Simulation summary

We ran ωB97M-V//ωB97X-D3(BJ) on gaseous CF2I (name: difluoroiodomethyl radical) and found that its C 2p share of the orbital emptied by vertical ionization is 39 %, its I 5p share of the orbital emptied by vertical ionization is 27 %, its F 2p share of the orbital emptied by vertical ionization is 18 %, its C 2s share of the orbital emptied by vertical ionization is 11 %, its share of the orbital emptied by vertical ionization that lies outside the free atoms' occupied shells is 4 % and its root-mean-square radius of the orbital emptied by vertical ionization is 1.7 Å.
We ran RPBE on a single Mo adatom on Ru(0001) with a quarter monolayer of S (remark: the same calculation in r2SCAN+rVV10 missed its lab check on metal adatoms; the added element's arrangement is assumed) and found that its adsorption energy from the free atom (negative if bound) is -4.572 eV.
When the electron-impact fragmentation of VOCl₃ gas into the cation VOCl₂⁺ and the atomic anion Cl⁻ is calculated with PBE0-D3(BJ)//ωB97X-D3(BJ) (remark: not checked against measurements), the thermochemical threshold energy at 0 K is 9.64 eV.
We ran r2SCAN+rVV10 on polar orthorhombic (Pca21) ZrO₂ with La on 12.5% of the cation sites and F on 6.25% of the anion sites (stress-free, one quasi-random Zr28La4O60F4 cell) and found that its effective coordination number of F is 2.7 and its mean bond length of F is 2.245 Å.
We ran r2SCAN+rVV10 on one Cu atom on free-standing monolayer 1H-MoS₂ with one S vacancy in the top face, under 4% biaxial tensile strain (remark: this method missed its lab check) and found that its binding energy (at its deepest site, against the free atom, positive if bound) is 3.65 eV, its energy relative to bulk Cu (at its deepest site) is 0.49 eV and its energy relative to an adatom on the pristine sheet (at its deepest site) is -1.39 eV.
When the transition state of the gas-phase ligand exchange MoF6 + Si2H6 → MoHF5 + SiH3SiH2F (singlet path) is calculated with ωB97X-D3(BJ), the Si-F distance (forming bond) is 2.00 Å and the Si-F Mayer bond order (forming bond) is 0.39.
When the Ni_C defect in 3C-SiC in F-43m (charge +2, Ni relaxed off the site, like an interstitial beside a vacancy, no free-carrier scattering) is calculated with HSE06 (partly with r2SCAN force constants) + T-matrix and Boltzmann transport (remark: the same calculation in r2SCAN missed its lab check on dopants that give free carriers; the defect's scattering is probably a little low; may not be converged in the phonon mesh; from a small supercell, whose images affect the defect strongly), the lattice thermal conductivity at 300 K (1e17 defects/cm³) is 537 W/(m K), the lattice thermal conductivity at 300 K (1e18 defects/cm³) is 506 W/(m K), the lattice thermal conductivity at 300 K (1e19 defects/cm³) is 373 W/(m K) and the lattice thermal conductivity at 300 K (1e20 defects/cm³) is 178 W/(m K).
We ran r2SCAN+rVV10 on an N atom (bonded to H and 2 C) of intact adsorbed pyrrole on pristine CoSi₂(111) terminated by a complete Si–Co–Si triple layer (coverage 0.91 per nm²) and found that its bond length N-H is 1.02 Å, its shortest bond length N-C is 1.33 Å, its longest bond length N-C is 1.41 Å and its height above the adsorbate-free surface's top heavy atom is 2.5 Å.